At the r2SCAN+rVV10 level, a single Cl2 molecule on suspended graphene with one H-terminated nanopore (ten atoms of two adjacent rings missing, one H on each of 8 rim atoms) (physisorbed) (remark: the molecule can also react with the sheet) shows a Cl-Cl bond length in the molecule of 2.080 Å, a largest displacement of an atom of the sheet of 0.82 Å and a net spin moment of 0.00 μB.